Computed values

ordered Mg0.25Zn0.75O in Cm
functional: vdW-DF2
volume: 13 Å³/atom

Ag in R-3m
functional: optB88-vdW
density of states within about 0.2 eV of the Fermi level: 0.283 states/eV per atom
mean Fermi velocity: 13.28 10⁵ m/s

NbFeMn2O6 in R3
functional: MACE-MPA-0 (machine-learned potential)
remark: not the ground state
volume: 12 Å³/atom

GaCuLi6 in P-6m2
functional: r2SCAN
remark: doubtful
volume: 16 Å³/atom

Al3BP4 in R3m
functional: PBEsol
theoretical smallest direct gap: 1.218 eV

Al3Ga2BP6 in P3m1
functional: PBE0@PBE
theoretical band gap: 2.1 eV

Mo2SbS2 in P21/m
functional: PBE
density of states within about 0.2 eV of the Fermi level: 0.344 states/eV per atom

ordered Mg0.5Zn0.5Se in P3m1
functional: PBEsol
lowest optical phonon at the zone centre (negative if imaginary): 49.42 cm⁻¹
mean electronic relative permittivity: 5.977

KScCd2F8 in Cm, -1.5% uniaxial strain along [010]
functional: PBE
volume: 20 Å³/atom

Al2GaN3 in Cm, +3.6% (001) biaxial strain, out-of-plane dimension fixed
functional: PBE
mean distance to the nearest neighbour: 1.951 Å
shortest distance from Ga to its first shell of neighbours: 1.997 Å
longest distance from Ga to its first shell of neighbours: 2.034 Å

zinc-blende SiGe in F-43m
functional: PBE
remark: doubtful: it includes the strain energy of another functional's geometry
energy of formation: 0.0 eV/atom

MgGaAlO4 in R3m
functional: PBEsol
volume: 10 Å³/atom

ZrNF in F-43m, -0.5% uniaxial strain along [001]
functional: HSE06@PBE
theoretical smallest direct gap: 5.448 eV

Bi2SbS3 in P-3m1
functional: PBE
theoretical band gap: 0.0 eV

ordered Hg0.5Cd0.5Se0.5Te0.5 in P3m1
functional: LDA
bulk modulus: 58 GPa

double perovskite RuLa2LiO6, biaxial ε_∥ = -1.5%, (010) plane
functional: PBE
longest distance from Ru to its first shell of neighbours: 1.982 Å
strain normal to the (010) plane: 2.056 %

FeB2N3 in R32
functional: rev-vdW-DF2
energy of formation: -0.5 eV/atom

VGaC2 in R3m
functional: PBE
volume: 12 Å³/atom

SnMoSe2Te2 in P-6m2
functional: PBE+rVV10L
energy of formation: -0.3 eV/atom

ordered Sn1.5Si1.5N4 in P-6
functional: PBEsol
theoretical smallest direct gap: 1.430 eV

vacancy-ordered double perovskite PbCs2Cl6
functional: PBE
shear modulus (Hill average): 4.07 GPa
Young's modulus (Hill average): 10.47 GPa
elastic constant C11: 12.39 GPa
elastic constant C12: 6.09 GPa
elastic constant C44: 4.83 GPa

NbAgS3 in R3c
functional: PBEsol
remark: doubtful: the gap is so narrow that the bands may be inverted
mean electron mass: 0.43 m_e

Sn3Mg5Rb2 in I4/mmm
functional: PBEsol
remark: doubtful
density of states within about 0.2 eV of the Fermi level: 0.234 states/eV per atom

ordered W0.75Mo0.25N in Pmm2, +1.6% (100) biaxial strain, out-of-plane dimension fixed
functional: PBE
density of states within about 0.2 eV of the Fermi level: 0.435 states/eV per atom
energy relative to the unstrained cell: 11.02 meV/atom
mean in-plane stress, positive in tension: 6.268 GPa